Simulation summary

crystal & space group & case & theory & remark & result \\
\hline
TaRuIrAl & Pmmm, no. 47 & - & DFT (PBEsol) & - & DOS near E$_{F}$ (about ±0.2 eV) 0.473 states/eV per atom; mean magnitude of the group velocity on the Fermi surface 4.941 10⁵ m/s; arithmetic mean of the Voigt and Reuss shear moduli 103.8 GPa; VRH Young's modulus 275.0 GPa; ν$_{VRH}$ 0.325; polycrystalline longitudinal sound velocity 5.309 km s⁻¹ \\
Fe3CoNi2 & Pmmm & - & MEAM (force field) & - & minimum optical phonon frequency ω$_{min}$ at the Γ point (imaginary modes negative) -35.83 cm⁻¹ \\
Y$_{3}$Sc$_{2}$InN$_{6}$ & P3m1, no. 156 & - & DFT (PBEsol) & - & unit-cell edge length a 3.334 Å; unit-cell parameter c 16.14 Å; volumetric mass density 5.938 g/cm^3; mean NN distance 2.331 Å \\
Rb$_{2}$KBr$_{3}$ & P$\bar{3}$m1, no. 164 & - & DD-RSH-CAM & - & computed minimum direct band gap 7.499 eV \\
SrAl$_{2}$C$_{2}$ & P$\bar{3}$m1, no. 164 & - & r2SCAN meta-GGA & - & volumetric mass density 3.893 g/cm^3; mean NN distance 2.237 Å; unit-cell edge length a 3.519 Å; unit-cell parameter c 6.587 Å; mean distance d$_{avg}$ of the 12 nearest atoms from the Sr site 3.017 Å \\
LaCr2Si2C & P4/mmm & - & r2SCAN meta-GGA & - & minimum optical phonon frequency ω$_{min}$ at the Γ point (imaginary modes negative) 161.1 cm⁻¹ \\
VCo$_{3}$ & Pm$\bar{3}$m, no. 221 & - & HISS & - & DOS near E$_{F}$ (about ±0.4 eV) 0.325 states/eV per atom \\
SrH$_{2}$PbO$_{2}$Br$_{2}$ & Cm, no. 8 & - & r2SCAN meta-GGA & - & directionally averaged hole effective mass (harmonic mean) 1.889 mₑ \\
Sn$_{3}$GeTe$_{4}$ & Pm$\bar{3}$m, no. 221 & - & DFT-LDA & - & E$_{f}$ -0.21 eV atom⁻¹ \\
Ti$_{3}$S$_{5}$Te & P31m, no. 157 & - & rVV10 & - & cell volume per atom 21.4 Å³ per atom \\
TiNbCu$_{6}$ & P4/mmm, no. 123 & - & HSE06 hybrid DFT & - & computed energy gap 0.00 eV \\
In$_{4}$NPAs$_{2}$ & R3m, no. 160 & +2% uniaxial deformation along [1$\bar{1}$00] & r²SCAN+SOC & - & DOS near E$_{F}$ (about ±0.2 eV) 0.070 states/eV per atom; E$_{strain}$ 1.995 meV per atom; σ$_{uniaxial}$ (tensile > 0) 1.343 GPa \\
Pt$_{2}$CuGa & I4/mmm, no. 139 & - & PET-OMAD-S (machine-learned potential) & - & arithmetic mean of the Voigt and Reuss shear moduli 68.45 GPa; VRH Young's modulus 184.2 GPa; c$_{11}$ 277.1 GPa; c$_{12}$ 164.8 GPa; c$_{13}$ 165.2 GPa; c$_{33}$ 250.2 GPa \\
Ni2AuSn & Fm-3m & - & r2SCAN meta-GGA & without LO-TO splitting & top zone-centre optical mode 196 cm⁻¹ \\
NbNiCu$_{2}$ & Pmmn, no. 59 & - & DFT (PBEsol) & without LO-TO splitting & top zone-centre optical mode 263 cm⁻¹ \\
Rb$_{3}$RhH$_{6}$ & Fm$\bar{3}$m, no. 225 & -1.6% uniaxial deformation along [110] & DFT (PBEsol) & - & E$_{strain}$ 0.457 meV per atom; σ$_{uniaxial}$ (tensile > 0) -0.578 GPa \\